Computed values

Y3Ge2 [R-3, #148], (10-10) facet; DFT-PBEsol; WF: 3.40 eV
CoSeS [P2_13, #198], (201) facet; DFT-r2SCAN; WF: 5.16 eV
Nb2Re [I4/mmm, #139], (112) facet; DFT-r2SCAN; WF: 3.56 eV
ScTi4N6 [Cmcm, #63], (132) facet; DFT-r2SCAN; WF: 2.65 eV
Zr3AlGe2Si3 [Cmcm, #63], (103) facet; DFT-r2SCAN; WF: 4.04 eV
Au2Ti4N3 [P-3m1], (01-15) surface; DFT-PBEsol; WF: 3.78 eV
TbCrSi [Pnma, #62], (201) facet; DFT-r2SCAN; WF: 3.51 eV
CuInPb2 [P4/nmm], (103) surface; DFT-r2SCAN; WF: 3.88 eV
VMo [Pm-3m, #221], (211) facet; DFT-PBEsol; WF: 4.09 eV
ZrGa3 [I4/mmm, #139], (116) facet; DFT-r2SCAN; WF: 4.23 eV
In2Al2C [R-3m, #166], (01-12) facet; DFT-r2SCAN; WF: 3.84 eV
V6WRu [I4/mmm, #139], (211) facet; DFT-r2SCAN; WF: 3.85 eV
Lu2PtSi3 [P6/mmm], (10-11) surface; DFT-r2SCAN; WF: 3.44 eV
RhIrP [Pnma, #62], (210) facet; DFT-r2SCAN; WF: 5.04 eV
Y2Rh2Si [C2/c], (100) surface; DFT-r2SCAN; WF: 3.30 eV
MnGa2 [P-1], (210) surface; DFT-r2SCAN; WF: 4.28 eV
KLa2Te3 [P-3m1, #164], (10-12) facet; r2SCAN+rVV10; WF: 3.06 eV
ZrWC2 [P6_3/mmc, #194], (11-28) facet; DFT-r2SCAN; WF: 3.64 eV
TaPt [Pmma, #51], (011) facet; DFT-PBEsol; WF: 4.72 eV
Y2RuIr [Pmma], (013) surface; DFT-r2SCAN; WF: 3.57 eV
Ba5Ge3O [P4/ncc, #130], (102) facet; r2SCAN+rVV10; WF: 2.11 eV
Th2O2S [P-3m1, #164], (01-15) facet; DFT-r2SCAN; WF: 1.95 eV
HfZr2Si [P42/n], (101) surface; DFT-r2SCAN; WF: 3.55 eV
Ta4WGe3 [I4/mcm], (101) surface; DFT-r2SCAN; WF: 4.26 eV